Simulation summary

formula  case  functional  remark  result
amorphous InGaO_x (In/Ga = 1/5)  Ga atom (bonded to 4 O; 3.39 Å from the defect) at an O vacancy holding one H (charge +1; as H on metal; the missing O was bonded to 1 In and 2 Ga; nearest metals Ga at 1.8 Å, In at 2.3 Å, Ga at 3.0 Å, Ga at 3.6 Å and Ga at 3.7 Å)  LAK on r2SCAN geometries  such values missed their lab check; a learned potential made the glass; includes a lasting rearrangement of the glass  C_Q (e²qQ/h) of ⁷¹Ga -18.2 MHz
amorphous GaZnO_x (Ga/Zn = 5/1)  Ga atom (bonded to 4 O at 1.80 to 1.89 Å) (the 3rd highest in coupling of 3 such), defect-free, melt-quenched sample 7  HSE06 on r2SCAN geometries  such values missed their lab check; a learned potential made the glass  C_Q (e²qQ/h) of ⁷¹Ga -17.2 MHz
amorphous indium gallium zinc oxide with an atomic ratio of In:Ga:Zn = 1:4:1  Ga atom (bonded to 5 O at 1.86 to 2.02 Å), defect-free, melt-quenched sample 7  r2SCAN meta-GGA  such values missed their lab check; a learned potential made the glass  C_Q (e²qQ/h) of ⁷¹Ga 11.1 MHz; EFG asymmetry parameter η 0.56
amorphous InGaO_x (In/Ga = 1/2)  Ga atom (bonded to 4 O; to 5 O without the defect; 2.08 Å from the defect) at an O vacancy (charge +2; the missing O was bonded to 1 In and 2 Ga; nearest metals Ga at 2.1 Å, In at 2.1 Å, Ga at 2.2 Å, Ga at 2.6 Å and Ga at 3.4 Å)  HSE06 on r2SCAN geometries  such values missed their lab check; a learned potential made the glass  C_Q (e²qQ/h) of ⁷¹Ga 23.2 MHz
amorphous Ga$_{2}$O$_{3}$ (a-Ga$_{2}$O$_{3}$)  Ga atom (bonded to 4 O at 1.85 to 1.92 Å), defect-free, melt-quenched sample 6  r2SCAN meta-GGA  such values missed their lab check; a learned potential made the glass  C_Q (e²qQ/h) of ⁷¹Ga 7.5 MHz; EFG asymmetry parameter η 0.77
amorphous InGaO_x (In/Ga = 2/1)  Ga atom (bonded to 5 O; 3.61 Å from the defect) at interstitial H (charge -1; as a hydroxyl; nearest metals Ga at 2.4 Å, In at 2.7 Å, In at 2.8 Å, Ga at 2.8 Å and In at 3.0 Å)  LAK on r2SCAN geometries  such values missed their lab check; a learned potential made the glass; it may ionize in a larger cell; metals trap two of the electrons, and in HSE06 such forms are almost never as stable as charge +1; the sign means little, as η is near 1  C_Q (e²qQ/h) of ⁷¹Ga 13.6 MHz
amorphous Ga-Zn oxide (Ga:Zn = 1:5)  Ga atom (bonded to 4 O; 3.97 Å from the defect) at an O vacancy (charge 0; the missing O was bonded to 4 Zn; nearest metals Zn at 1.5 Å, Zn at 1.8 Å, Zn at 1.9 Å, Zn at 2.5 Å and Zn at 3.3 Å)  r2SCAN meta-GGA  such values missed their lab check; a learned potential made the glass  C_Q (e²qQ/h) of ⁷¹Ga -9.7 MHz; EFG asymmetry parameter η 0.34
amorphous GaZnO_x (Ga/Zn = 2/1)  Ga atom (bonded to 4 O; 2.34 Å from the defect) at interstitial H (charge -1; as H on metal; nearest metals Ga at 1.6 Å, Zn at 2.1 Å, Ga at 2.3 Å, Ga at 2.9 Å and Ga at 3.1 Å)  HSE06 on r2SCAN geometries  such values missed their lab check; a learned potential made the glass; usually not the lowest form at this charge; includes a lasting rearrangement of the glass  C_Q (e²qQ/h) of ⁷¹Ga 23.8 MHz
amorphous InGaZnO$_{4}$ (a-InGaZnO$_{4}$)  Ga atom (bonded to 4 O; 3.89 Å from the defect) at an O vacancy holding one H (charge -1; as H on metal; the missing O was bonded to 3 In and 1 Zn; nearest metals In at 2.1 Å, In at 2.1 Å, In at 2.4 Å, Zn at 2.4 Å and Zn at 3.0 Å)  r2SCAN meta-GGA  such values missed their lab check; a learned potential made the glass; it may ionize in a larger cell; metals trap two of the electrons, and in HSE06 such forms are almost never as stable as charge +1  C_Q (e²qQ/h) of ⁷¹Ga 10.4 MHz; EFG asymmetry parameter η 0.58
amorphous In-Ga oxide (In:Ga = 3:1)  Ga atom (bonded to 4 O; 3.34 Å from the defect) at an O vacancy (charge +2; the missing O was bonded to 3 In and 1 Ga; nearest metals In at 2.1 Å, Ga at 2.4 Å, In at 2.5 Å, In at 2.7 Å and Ga at 3.3 Å)  r2SCAN meta-GGA  such values missed their lab check; a learned potential made the glass  C_Q (e²qQ/h) of ⁷¹Ga 10.4 MHz; EFG asymmetry parameter η 0.53
amorphous indium gallium zinc oxide with an atomic ratio of In:Ga:Zn = 2:3:1  Ga atom (bonded to 5 O; 3.27 Å from the defect) at interstitial H (charge -1; as a hydroxyl; nearest metals Zn at 2.4 Å, Zn at 2.5 Å, In at 2.6 Å, Ga at 2.9 Å and Ga at 3.3 Å)  HSE06 on r2SCAN geometries  such values missed their lab check; a learned potential made the glass; metals trap two of the electrons, and in HSE06 such forms are almost never as stable as charge +1; includes a lasting rearrangement of the glass  C_Q (e²qQ/h) of ⁷¹Ga -9.9 MHz
amorphous indium gallium zinc oxide with an atomic ratio of In:Ga:Zn = 1:1:2  Ga atom (bonded to 4 O; 3.00 Å from the defect) at an O vacancy (charge 0; the missing O was bonded to 2 In, 1 Ga and 1 Zn; nearest metals Ga at 1.6 Å, In at 1.9 Å, Zn at 2.3 Å, In at 2.7 Å and Ga at 3.0 Å)  r2SCAN meta-GGA  such values missed their lab check; a learned potential made the glass; includes a lasting rearrangement of the glass  C_Q (e²qQ/h) of ⁷¹Ga 9.9 MHz; EFG asymmetry parameter η 0.89
amorphous GaZnO_x (Ga/Zn = 1/2)  Ga atom (neighbours O at 1.84, 1.86 and 1.89 Å; H at 1.56 Å; nearest metal Zn at 2.77 Å; 1.56 Å from the defect) at an O vacancy with one H 3.8 Å away (charge -1; as H on metal; the missing O was bonded to 2 Ga and 1 Zn; the metals nearest to the vacant site are Zn at 1.7 Å, Ga at 1.8 Å, Zn at 2.1 Å, Zn at 2.4 Å and Zn at 2.8 Å)  r2SCAN meta-GGA  such values missed their lab check; a learned potential made the glass; metals trap two of the electrons, and in HSE06 such forms are almost never as stable as charge +1; the sign means little, as η is near 1  C_Q (e²qQ/h) of ⁷¹Ga 25.1 MHz; EFG asymmetry parameter η 0.90
amorphous indium gallium zinc oxide with an atomic ratio of In:Ga:Zn = 3:2:1  Ga atom (bonded to 4 O; 3.48 Å from the defect) at an O vacancy holding one H (charge -1; as H on metal; the missing O was bonded to 4 In; nearest metals In at 1.9 Å, In at 2.1 Å, In at 2.4 Å, In at 2.9 Å and Ga at 3.5 Å)  LAK on r2SCAN geometries  such values missed their lab check; a learned potential made the glass; it may ionize in a larger cell; metals trap two of the electrons, and in HSE06 such forms are almost never as stable as charge +1  C_Q (e²qQ/h) of ⁷¹Ga 22.1 MHz
amorphous GaZnO_x (Ga/Zn = 1/1)  Ga atom (with a share of the trapped electrons; neighbours O at 1.86, 1.87 and 1.89 Å; nearest metal Ga at 2.58 Å; 2.88 Å from the defect) at interstitial H (charge -1; as a hydroxyl; nearest metals Zn at 2.6 Å, Ga at 2.6 Å, Zn at 2.7 Å, Zn at 2.8 Å and Ga at 2.9 Å)  HSE06 on r2SCAN geometries  such values missed their lab check; a learned potential made the glass; metals trap two of the electrons; the sign means little, as η is near 1  C_Q (e²qQ/h) of ⁷¹Ga 10.6 MHz; EFG asymmetry parameter η 0.88